| crystal | symmetry | method | remark | ΔH_mix from the Fm-3m end members Al and In [meV/atom] |
|---|---|---|---|---|
| ordered Al0.25In0.75 | Pm-3m | DFT (PBEsol) | doubtful: the cell and its end members may not have kept one structure | 108.7 |